1. BaIr2B2 in I4/mmm: DFT (PBE) density 10.07 g/cm³, energy above competing phases -38 meV/atom, cohesive energy 6.32 eV/atom, states at Fermi level 0.25 per eV per atom
2. Cd2Ni3O5 in #166, start: HSE06: spin-polarised G0W0@HSE06 (with PBEsol+U's spin-orbit coupling added) band gap by G0W0 from HSE06 with spin-orbit coupling 2.25 eV, splitting of the conduction edge between the spins by G0W0 from HSE06 with spin-orbit coupling 0.10 eV, margin from the conduction edge up to the lowest empty d level by G0W0 from HSE06 with spin-orbit coupling 2.96 eV
3. MnFeO2(OH)2 in Fdd2: a test of r²SCAN's magnetic order (no splitting calculated) mean altermagnetic splitting in HSE06 0.000 eV
4. Cl7Fe3 in #1: r²SCAN+U+rVV10 energy of formation -1.13 eV/atom
5. FeSSe in #14: DFT (r2SCAN) shear modulus 116.1 GPa, Young's modulus 272 GPa
6. B2Os3SiZr3 in #189: DFT (r2SCAN) volume 14.3 Å³/atom
7. MgSiO2(OH)2 in Pm: DFT (r2SCAN) volume 7.2 Å³/atom
8. Pt5Se8 in #12: DFT (r2SCAN) theoretical band gap 0.00 eV
9. Co3H4Mn2O10 in #8: r²SCAN+rVV10 volume 7.6 Å³/atom
10. Au2Ho in #139: DFT (r2SCAN) (remark: 4f levels left out) theoretical band gap 0.00 eV
11. AgFe2O2(AsO4) in Fdd2: DFT (PBE) volume 16.4 Å³/atom
12. Br4MnZn in #166: r²SCAN+U+rVV10 (remark: the magnetic order is undecided) net moment 0.83 μB/atom
13. NaCuF4 in P-3: DFT (r2SCAN) volume 12.0 Å³/atom
14. HfTiO4 in Cmmm: hybrid DFT (HSE06) theoretical band gap 3.74 eV; vs observed: HfTiO4 (orthorhombic, Pbcn): optical gap = 3.42 eV (nanostructure, nanocrystalline sputtered film, allowed indirect transition, optical transmission)
15. ClLi9Mn2P4 in #87: r²SCAN+rVV10 volume 15.6 Å³/atom
16. F4Li2Mn3O2 in #5: r²SCAN+U (remark: the magnetic order is undecided) largest atomic moment 4.09 μB, magnetisation 0.45 T, lead of parallel spins over the best other order -110 meV per magnetic atom
17. FeIn2Zr6 in #189: DFT (PBE) energy of formation -0.24 eV/atom
18. CuTbZn in #44: DFT (PBE) density 8.34 g/cm³, states at Fermi level 0.76 per eV per atom
19. Au3Cs7Sn8 in #2: a learned potential, which relaxed it where DFT didn't volume, as a learned potential alone relaxes it 44.67 Å³ per atom, formation energy, as a learned potential alone relaxes it -0.277 eV per atom, energy above rivals, as a learned potential alone relaxes it 84 meV per atom
20. Cu3FeS4 in #121: DFT (PBE) volume 17.8 Å³/atom
21. Pd2Sn in #139, without spin polarization: DFT (r2SCAN) density 10.91 g/cm³, cohesive energy 4.24 eV/atom, states at Fermi level 0.479 per eV per atom; vs observed: Pd2Sn (paolovite, Pnma): density = 11.08 g/cm³ (calculated from cell, X-ray)
22. Li2Ga2O(BO3)2 in C2/c: hybrid DFT (HSE06) energy of formation -2.28 eV/atom
23. CaAl2Si2-type As2BaMg2: r²SCAN+rVV10 bulk modulus 51 GPa
24. BiCs2HRb2 in #36: r²SCAN+rVV10 energy of formation -0.43 eV/atom
25. FeGeNi in #216: DFT (r2SCAN) net moment 1.31 μB/atom
26. MgPd2H in P6222: DFT (r2SCAN) theoretical band gap 0.00 eV
27. EuF4Mg in #36: DFT (r2SCAN) energy of formation -3.94 eV/atom
28. Cl7LuZr in #12: DFT (PBE) theoretical band gap 3.71 eV
29. lanthanum nitride in #63: DFT (PBE) density 6.14 g/cm³, energy above competing phases 131 meV/atom, cohesive energy 5.91 eV/atom; vs observed: LaN (Fm-3m): cohesive energy = 1205 kJ/mol (heats of formation); LaN (cubic, Fm-3m): density = 6.73 g/cm³ (298 K)
30. Nb3O6V in #148: DFT (PBE) net moment 0.10 μB/atom
31. AuBe2N in #156: DFT (r2SCAN) volume 10.1 Å³/atom
32. Li9Fe5O14 in P1, double counting: following, kelvin: 600: PBEsol+DMFT at 600 K magnetic ions' share of the states at the poorer edge of that gap 40 %